[r2SCAN meta-GGA] FeSi-type ruthenium monosilicide, As incorporated on the Si sublattice (As_Si), 1 of 16 replaced: energy of substitution = 1.42 eV
[MACE-MPA-0 (machine-learned potential)] orthorhombic GaAlN2 (Pmc21), Si incorporated on the Ga sublattice (Si_Ga), 1 of 8 replaced: energy of substitution = -1.16 eV
[SevenNet-l3i5 (machine-learned potential)] trigonal Ca2NCl (calcium nitride chloride) (P-3m1), O incorporated on the N sublattice (O_N), 1 of 9 replaced: energy of substitution = -3.58 eV
[SevenNet-l3i5 (machine-learned potential)] GeBi2Sb2Te7 (P3m1), Hf substituting for Sb (site 1 of 2), 1 in 6 (remark: doubtful: it includes the strain energy of another functional's geometry): energy of substitution = -1.45 eV
[MACE-MPA-0 (machine-learned potential)] cubic Hf4C3N (Pm-3m), P incorporated on the C sublattice (P_C), 1 of 12 replaced: energy of substitution = 1.16 eV
[GGA-PBEsol] hexagonal cadmium(II) sulfide, Bi incorporated on the S sublattice (Bi_S), 1 of 18 replaced: energy of substitution = 3.02 eV
[optB88-vdW] Sc3In2N5 (C2/m), Ti substituting for Sc (site 1 of 2), 1 in 9 (remark: doubtful: it includes the strain energy of another functional's geometry): energy of substitution = 1.59 eV
[r2SCAN meta-GGA] In3GaAl2N6 (P1), O substituting for N (site 2 of 6), 1 in 12: energy of substitution = -1.86 eV
[MACE-MPA-0 (machine-learned potential)] cubic Mg2Si (magnesium silicide) (Fm-3m), Cu incorporated on the Mg sublattice (Cu_Mg), 1 of 32 replaced: energy of substitution = 0.58 eV
[SevenNet-0 (machine-learned potential)] orthorhombic barium disilicide, As incorporated on the Si sublattice (As_Si) (site 3 of 3), 1 of 16 replaced: energy of substitution = -0.74 eV
[r2SCAN+rVV10] cubic Li2IrGa (F-43m), Hg incorporated on the Ga sublattice (Hg_Ga), 1 of 8 replaced (remark: doubtful: it includes the strain energy of another functional's geometry): energy of substitution = 1.60 eV
[PET-OMat-S (machine-learned potential)] trigonal Cd4Hg2SSe5 (P3m1), Te incorporated on the Se sublattice (Te_Se) (site 5 of 5), 1 of 15 replaced: energy of substitution = 0.35 eV
[r2SCAN meta-GGA] Si5C2Ge3 (Cm), Sb substituting for Si (site 3 of 5), 1 in 15 (remark: doubtful: it includes the strain energy of another functional's geometry): energy of substitution = 1.49 eV
[SevenNet-0 (machine-learned potential)] pyrochlore La2Ti2O7 (Fd-3m), Ce substituting for La, 1 in 8: energy of substitution = 0.14 eV
[PET-MAD-S 1.6 (machine-learned potential)] rhombohedral SnSiGe2 (R3m), Sb incorporated on the Sn sublattice (Sb_Sn), 1 of 7 replaced: energy of substitution = 0.33 eV
[GGA-PBE] defect chalcopyrite zinc gallium telluride, Cd incorporated on the Ga sublattice (Cd_Ga) (site 1 of 2), 1 of 10 replaced (remark: doubtful): energy of substitution = 0.57 eV